Simulation summary

With r2SCAN+rVV10, we obtain for Al/F co-substituted rutile TiO2 (1 Ti-site Al and 1 O-site F per 8 f.u.) (most stable configuration found, (110)-oriented film coherently strained on RuO2, Cm symmetry, ideal rutile axes with a ≤ b) (remark: not checked against measurements; undoped rutile TiO2 comes out much too soft; includes local shifts around the defects) a polar displacement parallel to a averaged over titanium sites of 0.012 Å, a polar displacement parallel to b averaged over titanium sites of 0.012 Å and an average polar displacement of Ti along c of 0.139 Å. With r2SCAN+rVV10, we obtain for a perovskite superlattice with SrTiO3 and BaTiO3 layered parallel to the (110) plane (1 and 3 cation planes in turn, stress-free, space group Pm, pseudocubic axes a ≤ b) (remark: not checked against measurements; omits the quantum motion that keeps real SrTiO3 non-polar) a polar displacement parallel to a averaged over titanium sites of 0.099 Å, a polar displacement parallel to b averaged over titanium sites of 0.099 Å and an average polar displacement of Ti along c of 0.079 Å. With LDA, we obtain for the perovskite compound PbTiO3 (biaxially strained (001) film, ε = -2%, space group P4mm, pseudo-cubic frame with a ≤ b) (remark: not checked against measurements) a polar displacement parallel to a averaged over titanium sites of 0.000 Å, a polar displacement parallel to b averaged over titanium sites of 0.000 Å and an average polar displacement of Ti along c of 0.293 Å. With r2SCAN+rVV10, we obtain for Sc/F co-substituted rutile TiO2 (1 Ti-site Sc and 1 O-site F per 8 f.u.) (lowest-energy ordering found, stress-free Imm2 structure, ideal rutile setting with a ≤ b) (remark: not checked against measurements; undoped rutile TiO2 comes out much too soft; includes local shifts around the defects) a polar displacement parallel to a averaged over titanium sites of 0.031 Å, a polar displacement parallel to b averaged over titanium sites of 0.031 Å, an average polar displacement of Ti along c of 0.000 Å and a polarization estimated from nominal ionic charges of 6.5 μC/cm². With LDA, we obtain for Y/F co-substituted rutile TiO2 (1 Ti-site Y and 1 O-site F per 16 f.u.) (lowest in energy of the arrangements tried, relaxed to σij = 0, Cm space group, indexed on the ideal rutile cell with a ≤ b) (remark: not checked against measurements; the rutile cell can't hold a distortion that may lower it; functionals disagree on how polar it is; undoped rutile TiO2 comes out much too soft; includes local shifts around the defects) a polar displacement parallel to a averaged over titanium sites of 0.007 Å, a polar displacement parallel to b averaged over titanium sites of 0.007 Å and an average polar displacement of Ti along c of 0.004 Å. Calculations on anatase-type TiO2 containing 1 oxygen vacancy and 1 Ti-site Sr for every 12 formula units (lowest in energy of the arrangements tried, cell shape and volume relaxed, space group P1, parent anatase cell axes with a ≤ b) with PBEsol (remark: not checked against measurements; the anatase cell is partly reconstructed; includes local shifts around the defects) yield a polar displacement parallel to a averaged over titanium sites of 0.045 Å, a polar displacement parallel to b averaged over titanium sites of 0.003 Å, an average polar displacement of Ti along c of 0.038 Å and a polarization estimated from nominal ionic charges of 12.1 μC/cm². Calculations on TiO2 in the rutile structure with Zr occupying 1 of the Ti sites in 8 formula units ((110) film at +2% biaxial strain, space group Cm, the ideal rutile cell's axes a ≤ b) with LDA (remark: not checked against measurements; functionals disagree on how polar it is; for one orientation of the dopants; its symmetry isn't settled; undoped rutile TiO2 comes out much too soft; includes local shifts around the defects) yield a polar displacement parallel to a averaged over titanium sites of 0.005 Å, a polar displacement parallel to b averaged over titanium sites of 0.005 Å and an average polar displacement of Ti along c of 0.010 Å. Calculations on perovskite SrTiO3 with 1 Mg for Ti and 2 La for Sr in 4 formula units (lowest arrangement found, stress-free, space group P1, pseudocubic axes a ≤ b ≤ c) with LDA (remark: not checked against measurements; omits the quantum motion that keeps real SrTiO3 non-polar; includes local shifts around the defects) yield a polar displacement parallel to a averaged over titanium sites of 0.019 Å, a polar displacement parallel to b averaged over titanium sites of 0.041 Å and an average polar displacement of Ti along c of 0.000 Å. Calculations on (La, Al) co-substituted perovskite SrTiO3 (6 La on Sr sites and 6 Al on Ti sites per 8 formula units) (one quasi-random cell, stress-free, space group Ama2, pseudocubic axes a ≤ b ≤ c) with LDA (remark: not checked against measurements; omits the quantum motion that keeps real SrTiO3 non-polar; includes local shifts around the defects) yield a polar displacement parallel to a averaged over titanium sites of 0.000 Å, a polar displacement parallel to b averaged over titanium sites of 0.029 Å, an average polar displacement of Ti along c of 0.029 Å and a polarization estimated from nominal ionic charges of 0.4 μC/cm². With PBEsol, we obtain for TiO2 in the rutile structure with Zr occupying 1 of the Ti sites in 16 formula units (stress-free, space group Fmm2, the ideal rutile cell's axes a ≤ b) (remark: not checked against measurements; functionals disagree on whether it's polar; undoped rutile TiO2 comes out much too soft; includes local shifts around the defects) a polar displacement parallel to a averaged over titanium sites of 0.000 Å, a polar displacement parallel to b averaged over titanium sites of 0.000 Å and an average polar displacement of Ti along c of 0.048 Å. With PBEsol, we obtain for rutile-type TiO2 with 1 V on the Ti sublattice and 1 N on the O sublattice per 8-formula-unit cell (lowest in energy of the arrangements tried, relaxed to σij = 0, Cm space group, indexed on the ideal rutile cell with a ≤ b) (remark: not checked against measurements; undoped rutile TiO2 comes out much too soft; includes local shifts around the defects) a polar displacement parallel to a averaged over titanium sites of 0.006 Å, a polar displacement parallel to b averaged over titanium sites of 0.006 Å and an average polar displacement of Ti along c of 0.084 Å. Calculations on rutile-phase TiO2 containing 2 Al in place of Ti and 1 vacant O site per 8 formula units (most stable configuration found, (110)-oriented film coherently strained on IrO2, Cm symmetry, ideal rutile axes with a ≤ b) with LDA (remark: not checked against measurements; undoped rutile TiO2 comes out much too soft; includes local shifts around the defects) yield a polar displacement parallel to a averaged over titanium sites of 0.030 Å, a polar displacement parallel to b averaged over titanium sites of 0.030 Å and an average polar displacement of Ti along c of 0.150 Å. With PBEsol, we obtain for a superlattice built from repeated rutile TiO2/SnO2 (100) bilayers (P2 structure, 1/3 cation layers per period, no external stress, axes as in undistorted rutile) (remark: not checked against measurements; undoped rutile TiO2 comes out much too soft) a polar displacement parallel to a averaged over titanium sites of 0.000 Å, a polar displacement parallel to b averaged over titanium sites of 0.000 Å, an average polar displacement of Ti along c of 0.202 Å and a polarization estimated from nominal ionic charges of 9.4 μC/cm². Calculations on Ruddlesden-Popper Sr3Ti2O7 with 1 Hf for Ti in 2 formula units (stress-free, space group C2, the ideal Ruddlesden-Popper cell's axes a ≤ b) with r2SCAN+rVV10 (remark: not checked against measurements; includes local shifts around the defects) yield a polar displacement parallel to a averaged over titanium sites of 0.000 Å, a polar displacement parallel to b averaged over titanium sites of 0.000 Å and an average polar displacement of Ti along c of 0.008 Å. Calculations on (Al, F) co-substituted perovskite BaTiO3 (1 Al on Ti sites and 1 F on O sites per 8 formula units) (most favorable arrangement found, cell and ions relaxed, space group Cm (No. 8), referred to pseudo-cubic axes a ≤ b ≤ c) with r2SCAN+rVV10 (remark: not checked against measurements; includes local shifts around the defects) yield a polar displacement parallel to a averaged over titanium sites of 0.041 Å, a polar displacement parallel to b averaged over titanium sites of 0.041 Å and an average polar displacement of Ti along c of 0.164 Å. Calculations on Be-substituted rutile TiO2 with interstitial hydrogen (8-f.u. supercell, 1 Be_Ti, 2 H_i) (lowest-energy configuration found, relaxed to zero stress, space group P1, parent rutile axes with a ≤ b) with r2SCAN+rVV10 (remark: not checked against measurements; the rutile cell is partly reconstructed; undoped rutile TiO2 comes out much too soft; includes local shifts around the defects) yield a polar displacement parallel to a averaged over titanium sites of 0.010 Å, a polar displacement parallel to b averaged over titanium sites of 0.040 Å and an average polar displacement of Ti along c of 0.060 Å. Calculations on SrTiO3 (perovskite, 4 f.u. cell, 1 Zr in place of Ti) ((001)-oriented film under 0% biaxial strain, space group P1, pseudocubic setting with a ≤ b) with r2SCAN+rVV10 (remark: not checked against measurements; for one orientation of the dopants; omits the quantum motion that keeps real SrTiO3 non-polar; includes local shifts around the defects) yield a polar displacement parallel to a averaged over titanium sites of 0.056 Å, a polar displacement parallel to b averaged over titanium sites of 0.055 Å and an average polar displacement of Ti along c of 0.083 Å. Calculations on Ga/Cl co-substituted rutile TiO2 (2 Ti-site Ga and 2 O-site Cl per 8 f.u.) (lowest in energy of the arrangements tried, relaxed to σij = 0, Cm space group, indexed on the ideal rutile cell with a ≤ b) with PBEsol (remark: not checked against measurements; undoped rutile TiO2 comes out much too soft; includes local shifts around the defects) yield a polar displacement parallel to a averaged over titanium sites of 0.072 Å, a polar displacement parallel to b averaged over titanium sites of 0.072 Å and an average polar displacement of Ti along c of 0.050 Å. With LDA, we obtain for rutile-phase TiO2 containing 2 Ga in place of Ti and 1 vacant O site per 8 formula units (lowest-energy configuration found, (001) film under 0% biaxial strain, space group Cm, ideal rutile axes with a ≤ b) (remark: not checked against measurements; functionals disagree on whether it's polar; undoped rutile TiO2 comes out much too soft; includes local shifts around the defects) a polar displacement parallel to a averaged over titanium sites of 0.058 Å, a polar displacement parallel to b averaged over titanium sites of 0.058 Å, an average polar displacement of Ti along c of 0.071 Å and a polarization estimated from nominal ionic charges of 12.1 μC/cm². Calculations on perovskite SrTiO3 with 1 Ta for Ti and 1 N for O in 8 formula units (lowest arrangement found, stress-free, space group P1, pseudocubic axes a ≤ b ≤ c) with r2SCAN+rVV10 (remark: not checked against measurements; omits the quantum motion that keeps real SrTiO3 non-polar; includes local shifts around the defects) yield a polar displacement parallel to a averaged over titanium sites of 0.026 Å, a polar displacement parallel to b averaged over titanium sites of 0.032 Å and an average polar displacement of Ti along c of 0.066 Å. With r2SCAN+rVV10, we obtain for SrTiO3 (perovskite, 8 f.u. cell, 4 Ba in place of Sr) (one quasi-random cell, (111) film at +2% biaxial strain, space group Cc, pseudocubic axes a ≤ b ≤ c) (remark: not checked against measurements; for one orientation of the dopants; omits the quantum motion that keeps real SrTiO3 non-polar; includes local shifts around the defects) a polar displacement parallel to a averaged over titanium sites of 0.117 Å, a polar displacement parallel to b averaged over titanium sites of 0.107 Å and an average polar displacement of Ti along c of 0.107 Å. With PBEsol, we obtain for anatase TiO2 with 1 Al for Ti and 1 Ta for Ti in 16 formula units (lowest arrangement found, stress-free, space group Pmm2, the ideal anatase cell's axes a ≤ b) (remark: not checked against measurements; includes local shifts around the defects) a polar displacement parallel to a averaged over titanium sites of 0.000 Å, a polar displacement parallel to b averaged over titanium sites of 0.000 Å, an average polar displacement of Ti along c of 0.004 Å and a polarization estimated from nominal ionic charges of 0.6 μC/cm². With r2SCAN+rVV10, we obtain for gallium- and phosphorus-doped TiO2 anatase (1 Ga and 1 P in place of titanium in 8 formula units) (lowest in energy of the arrangements tried, cell shape and volume relaxed, space group P1, parent anatase cell axes with a ≤ b) (remark: not checked against measurements; includes local shifts around the defects) a polar displacement parallel to a averaged over titanium sites of 0.010 Å, a polar displacement parallel to b averaged over titanium sites of 0.011 Å, an average polar displacement of Ti along c of 0.012 Å and a polarization estimated from nominal ionic charges of 12.9 μC/cm². Calculations on a perovskite SrTiO3 supercell of 4 formula units with 2 Ti replaced by Sc and 1 O removed (most favorable arrangement found, cell and ions relaxed, space group Cm (No. 8), referred to pseudo-cubic axes a ≤ b ≤ c) with LDA (remark: not checked against measurements; omits the quantum motion that keeps real SrTiO3 non-polar; includes local shifts around the defects) yield a polar displacement parallel to a averaged over titanium sites of 0.000 Å, a polar displacement parallel to b averaged over titanium sites of 0.117 Å and an average polar displacement of Ti along c of 0.091 Å.